DFT results

We ran DFT-r2SCAN on Cd substituting for Cu in TiNiCuZn (F-43m) (1 in 8) and found that its ΔE_sub is 0.97 eV. When the (11-20) surface of Cd4SnS3Te2 (R3m) (8.3 Å film) is calculated with DFT-HSE06 (remark: doubtful: this k-mesh is coarse for a metal), the VBM depth below vacuum is 5.61 eV. When Sc3RuPt2 (P4/mmm, tetragonal) is calculated with DFT (LDA), the density of states N(E) averaged over approximately EF ± 0.4 eV is 0.467 states/eV per atom. We ran PET-OMat-S (machine-learned potential) on PbTe2 (001) (Pnnm, orthorhombic) (thickness t = 7.1 Å) and found that its surface energy σ is 0.26 J/m2. We ran DFT-r2SCAN on BaSb2AlGaO7 (R3) and found that its calculated E_gap is 3.71 eV. We ran r2SCAN+rVV10 on Sc3Ag2Ga4 (C2/m) and found that its enthalpy of formation is -0.55 eV atom⁻¹. When PtAu5Cu6 (Immm, orthorhombic) is calculated with DFT-PBEsol, the density of states N(E) averaged over approximately EF ± 0.4 eV is 0.267 states/eV per atom. When AgGaS2 (I-42d) is measured, the band gap is 2.76 eV (chalcopyrite). We ran DFT-HSE06 on chalcopyrite AgGaS2 and found that its calculated widest DOS gap near the Fermi level EF is 2.230 eV and its calculated occupied-unoccupied gap is 2.230 eV. When Cd2HgTe3 (Cmc21) is calculated with DFT-HSE06, the calculated lowest direct bandgap is 0.996 eV. When a Ge_Ga center in AgZnGa (P3m1, trigonal) (sublattice concentration 1/9) is calculated with r2SCAN+SOC (remark: doubtful), the density of states N(E) averaged over approximately EF ± 0.4 eV is 0.322 states/eV per atom. When a neutral Ir vacancy in CaIr2Zn4 (I4/mmm) (28-atom cell) is calculated with DFT-HSE06, the density of states N(E) averaged over approximately EF ± 0.4 eV is 0.386 states/eV per atom. When Mg2TaPt3 (P4/mmm) is calculated with MACE-MPA-0 (machine-learned potential), the Hill shear modulus is 71.49 GPa, the VRH Young's modulus is 185.2 GPa, the elastic stiffness constant C11 is 247.6 GPa, the elastic stiffness constant C12 is 88.78 GPa, the elastic stiffness constant C13 is 118.0 GPa and the elastic stiffness constant C33 is 209.2 GPa. When the (100) surface of VHfTaC3 (I4mm) (9.4 Å film) is calculated with HISS+SOC, the calculated E_gap is 0.00 eV. We ran DFT-HSE06 on PtNi2CuAl4 (Pmmm, orthorhombic) and found that its density of states N(E) averaged over approximately EF ± 0.4 eV is 0.246 states/eV per atom. When MgLa2 (110) (P4/mmm, tetragonal) (thickness t = 10.6 Å) is calculated with DFT-HSE06, the density of states N(E) averaged over approximately EF ± 0.2 eV is 1.037 states/eV per atom. When Cd2HgO3 (R-3m) is calculated with DFT-PBEsol, the volume per atom is 14.9 Å3/atom.